formula & space group & case & method & remark & result \\
\hline
Cu2ZnGeTe4 & I-4 & Si substituting for Te, 1 in 16 & DFT-PBEsol & - & calculated energy of the lowest unoccupied state relative to the highest occupied state 0.000 eV \\
trigonal thallium manganese aluminum fluoride TlMnAlF₆ & P312, No. 149 & neutral Tlᵢ defect, 27 atoms/cell & DD-r2SCANH & - & calculated largest E_g near the Fermi energy 5.197 eV; calculated energy of the lowest unoccupied state relative to the highest occupied state 0.000 eV; total spin moment per cell 16 Bohr magnetons; largest local spin magnetic moment μ_spin 4.690 Bohr magnetons \\
tetragonal FeCo₅ intermetallic & P4/mmm, No. 123 & - & DFT-r2SCAN & - & formation energy from the elements -0.03 eV/atom \\
trigonal NbTi₂Si₂C₅ & P3m1, No. 156 & Ge_{Si} defect (site 1 of 2), 1-in-8 replacement & TASK & - & electronic DOS in a window of about ±0.4 eV centered on the Fermi energy 0.295 states/eV per atom \\
orthorhombic WSSe & Pnnm, No. 58 & 2D form, 3L & rev-vdW-DF2 & - & E_vac − E_VBM 5.23 eV \\
monoclinic Bi₆Sb₄SeS & C2/m, No. 12 & - & DFT-r2SCAN & - & electronic DOS in a window of about ±0.4 eV centered on the Fermi energy 0.465 states/eV per atom; polycrystalline shear modulus in the Voigt-Reuss-Hill approximation 16.04 GPa; Hill Young's modulus E_H 44.04 GPa; Poisson's ratio (Voigt–Reuss–Hill average) 0.373; longitudinal sound speed in the polycrystalline material 3.064 km/s; shear sound speed (polycrystalline) 1.380 km/s \\
Be4B & P4/nmm & (100) surface, 6.7 Å film & r2SCAN+D3(BJ) & - & E_surf 2.49 J/m^2 \\
tetragonal SrLa₂Bi₉ intermetallic & P4/mmm, No. 123 & Ge_{Bi} defect (site 2 of 4), 1-in-18 replacement & DFT-HSE06 & - & electronic DOS in a window of about ±0.4 eV centered on the Fermi energy 0.462 states/eV per atom \\
orthorhombic Al₃NP₂ & Imm2, No. 44 & C_{N} defect, 1-in-9 replacement & r2SCAN+D3(BJ) & doubtful & substitutional energy 3.00 eV \\
SnTeS₄ & - & Ta_{Sn} defect in a sheet, 1-in-12 replacement & DFT-r2SCAN & - & E_vac − E_VBM 5.62 eV \\
(110) orthorhombic PbClBr surface & Pnma, No. 62 & 7.8 Å thick film & rev-vdW-DF2 & doubtful: it includes the strain energy of another functional's geometry & E_surf 0.32 J/m^2 \\
ScNi2Al3 & P63/mmc & Au substituting for Ni, 1 in 16 & DFT-r2SCAN & doubtful & substitutional energy 0.53 eV \\
(11-20) trigonal calcium silver selenide CaAg₂Se₂ surface & P-3m1, No. 164 & 8.6 Å thick film & DFT (LDA) & - & E_vac − E_VBM 4.95 eV \\
Tl5Cl3Br2 & C2/m & - & PET-OMat-S (machine-learned potential) & - & cell volume per atom 36.7 Å³ per atom \\
BaAg2SiS3Se & Cm & Br substituting for Se, 1 in 4 & DFT-PBEsol & - & calculated largest E_g near the Fermi energy 0.438 eV; calculated energy of the lowest unoccupied state relative to the highest occupied state 0.000 eV \\
monoclinic Cd₈S₅Te₃ & Cm, No. 8 & neutral V_{S} defect (site 4 of 5), 32 atoms/cell & rev-vdW-DF2 & - & calculated largest E_g near the Fermi energy 0.324 eV; calculated energy of the lowest unoccupied state relative to the highest occupied state 0.324 eV \\